Computed values

| Formula | Case | Functional | Remark | Result |
|---|---|---|---|---|
| low-density a-InGaZnO₄ model with ρ = 4.75 g·cm⁻³ | O atom (bonded to 1 In and 2 Ga; 3.95 Å from the defect) at an O vacancy holding two H (charge +2; as one H on metal and a hydroxyl; the missing O was bonded to 2 In and 1 Zn; nearest metals In at 2.0 Å, Zn at 2.5 Å, Zn at 2.8 Å, Zn at 3.7 Å and Ga at 4.0 Å) | r²SCAN | such values missed their lab check; a learned potential made the glass; includes a lasting rearrangement of the glass | ¹⁷O quadrupolar coupling constant C_Q 5.24 MHz; asymmetry ηQ of the quadrupole coupling tensor 0.33 |
| amorphous phase of In-Ga-Zn-O with 2:1:1 cation stoichiometry | O atom (bonded to 2 In and 2 Ga; 3.92 Å from the defect) at an O vacancy holding one H (charge -1; as H on metal; the missing O was bonded to 3 In and 1 Zn; nearest metals Ga at 1.6 Å, In at 1.7 Å, In at 2.4 Å, Zn at 3.0 Å and In at 3.6 Å) | r²SCAN | not checked against measurements; a learned potential made the glass; metals trap two of the electrons, and in HSE06 such forms are almost never as stable as charge +1; without the cell's charged background, about 0.2 eV higher per unit of positive charge; with the core hole its sign may differ | ΔEB(O 1s, initial state) with respect to the pristine-film O average 0.30 eV; initial-state ΔBE(O 1s) vs. the same atom without the defect 0.12 eV |